## Rh2NiGe [Fm-3m], (110) surface, 6.2 Å film
r²SCAN results
average nearest-neighbor distance ⟨dNN⟩: 2.516 Å
separation of the film's two opposite outermost atomic planes: 4.345 Å
closest atom–atom distance: 2.466 Å

## Ta-Rh compound Ta₂Rh [I4/mcm, tetragonal], (100) face, film 12.5 angstroms in thickness
r²SCAN results
average nearest-neighbor distance ⟨dNN⟩: 2.638 Å
separation of the film's two opposite outermost atomic planes: 10.61 Å
closest atom–atom distance: 2.588 Å

## YPo(101̄0) surface [Fm3̄m, cubic], film 3.8 angstroms in thickness
r²SCAN results
average nearest-neighbor distance ⟨dNN⟩: 3.060 Å
separation of the film's two opposite outermost atomic planes: 3.979 Å
closest atom–atom distance: 3.001 Å

## magnesium carbodiimide(112̄0) surface [R3̄m, rhombohedral], film 4.9 angstroms in thickness
HSE results
average nearest-neighbor distance ⟨dNN⟩: 1.426 Å
separation of the film's two opposite outermost atomic planes: 3.345 Å
closest atom–atom distance: 1.213 Å

## YScInN₃ (yttrium scandium indium nitride) [P4/nmm, tetragonal], (100) face, film 6.6 angstroms in thickness
r²SCAN results
average nearest-neighbor distance ⟨dNN⟩: 2.180 Å
separation of the film's two opposite outermost atomic planes: 5.000 Å
closest atom–atom distance: 2.098 Å

## Ba-In-Ga compound BaIn₂Ga [Amm2, orthorhombic], (010) face, film 5.0 angstroms in thickness
r²SCAN results
average nearest-neighbor distance ⟨dNN⟩: 3.040 Å
separation of the film's two opposite outermost atomic planes: 3.453 Å
closest atom–atom distance: 2.664 Å

## ScZrTi₂P₂ (scandium zirconium titanium phosphide) [I4mm, tetragonal], (100) face, film 5.5 angstroms in thickness
r²SCAN results
average nearest-neighbor distance ⟨dNN⟩: 2.605 Å
separation of the film's two opposite outermost atomic planes: 4.037 Å
closest atom–atom distance: 2.560 Å

## Zr-Ru-Zn compound Zr₃RuZn₂ [P3̄m1, trigonal], (101̄0) face, film 15.9 angstroms in thickness
r²SCAN results
average nearest-neighbor distance ⟨dNN⟩: 2.786 Å
separation of the film's two opposite outermost atomic planes: 15.04 Å
closest atom–atom distance: 2.700 Å

## Fe-Ir-Ga compound FeIrGa [P6̄2m, hexagonal], (101̄0) face, film 4.1 angstroms in thickness
GGA-PBEsol results
average nearest-neighbor distance ⟨dNN⟩: 2.512 Å
separation of the film's two opposite outermost atomic planes: 2.770 Å
closest atom–atom distance: 2.499 Å

## Co-Pt-Ni compound Co₂Pt₆Ni [Fmmm, orthorhombic], (010) face, film 22.5 angstroms in thickness
r²SCAN results
average nearest-neighbor distance ⟨dNN⟩: 2.596 Å
separation of the film's two opposite outermost atomic planes: 20.56 Å
closest atom–atom distance: 2.577 Å

## La₃B₂N₄(100) surface [Immm, orthorhombic], film 3.6 angstroms in thickness
r²SCAN results
average nearest-neighbor distance ⟨dNN⟩: 1.781 Å
separation of the film's two opposite outermost atomic planes: 3.329 Å
closest atom–atom distance: 1.473 Å

## Cd₅Se₃Te₂(100) surface [I4̄m2, tetragonal], film 8.8 angstroms in thickness
HSE results
average nearest-neighbor distance ⟨dNN⟩: 2.652 Å
separation of the film's two opposite outermost atomic planes: 7.782 Å
closest atom–atom distance: 2.598 Å

## Ta-Au compound TaAu [P4/mmm, tetragonal], (101) face, film 11.8 angstroms in thickness
r²SCAN results
average nearest-neighbor distance ⟨dNN⟩: 2.813 Å
separation of the film's two opposite outermost atomic planes: 9.539 Å
closest atom–atom distance: 2.739 Å

## Zr-Zn-In compound Zr₃ZnIn₂ [P4/mmm, tetragonal], (110) face, film 6.5 angstroms in thickness
r²SCAN results
average nearest-neighbor distance ⟨dNN⟩: 2.984 Å
separation of the film's two opposite outermost atomic planes: 4.676 Å
closest atom–atom distance: 2.856 Å

## Nb₆FeAs₂ (niobium iron arsenide) [P6̄2m, hexagonal], (101̄0) face, film 6.1 angstroms in thickness
r²SCAN results
average nearest-neighbor distance ⟨dNN⟩: 2.586 Å
separation of the film's two opposite outermost atomic planes: 4.257 Å
closest atom–atom distance: 2.400 Å

## half-Heusler ScNiSb [F-43m], (110) surface, 8.5 Å film
r²SCAN results
average nearest-neighbor distance ⟨dNN⟩: 2.530 Å
separation of the film's two opposite outermost atomic planes: 6.731 Å
closest atom–atom distance: 2.422 Å

## Cs2Pt2NiSe4 [Fmmm], (110) surface, 5.7 Å film
r²SCAN results
average nearest-neighbor distance ⟨dNN⟩: 2.611 Å
separation of the film's two opposite outermost atomic planes: 3.926 Å
closest atom–atom distance: 2.309 Å

## L12 Pd₃Y(111) surface [Pm3̄m, cubic], film 7.0 angstroms in thickness
r²SCAN results
average nearest-neighbor distance ⟨dNN⟩: 2.855 Å
separation of the film's two opposite outermost atomic planes: 4.763 Å
closest atom–atom distance: 2.846 Å

## Sc4Ir2Pt [R-3m], (10-11) surface, 3.8 Å film
r²SCAN results
average nearest-neighbor distance ⟨dNN⟩: 2.552 Å
separation of the film's two opposite outermost atomic planes: 3.103 Å
closest atom–atom distance: 2.501 Å

## SrRuIrSi₂ (strontium ruthenium iridium silicide) [I4̄m2, tetragonal], (100) face, film 10.4 angstroms in thickness
r²SCAN results
average nearest-neighbor distance ⟨dNN⟩: 2.520 Å
separation of the film's two opposite outermost atomic planes: 8.832 Å
closest atom–atom distance: 2.310 Å

## Hf₄Sb₂AsP, (112̄0)-oriented slab, ~8 Å thick, outermost P replaced by N
GGA-PBEsol results
average nearest-neighbor distance ⟨dNN⟩: 2.508 Å
height difference Δz between the highest and lowest atoms: 6.251 Å
substituent–host nearest-neighbor distance in the film: 2.112 Å

## Ca-Mg-Cu compound CaMg₃Cu₃ [P6₃/m, hexagonal], (0001) face, film 6.3 angstroms in thickness
r²SCAN results
average nearest-neighbor distance ⟨dNN⟩: 2.698 Å
separation of the film's two opposite outermost atomic planes: 4.234 Å
closest atom–atom distance: 2.632 Å

## KScSe2 [R-3m], (11-20) surface, 9.9 Å film
HSE results
average nearest-neighbor distance ⟨dNN⟩: 2.789 Å
separation of the film's two opposite outermost atomic planes: 8.793 Å
closest atom–atom distance: 2.559 Å

## RhNiP (rhodium nickel phosphide) [P4/nmm, tetragonal], (100) face, film 6.9 angstroms in thickness
r²SCAN results
average nearest-neighbor distance ⟨dNN⟩: 2.244 Å
separation of the film's two opposite outermost atomic planes: 5.281 Å
closest atom–atom distance: 2.213 Å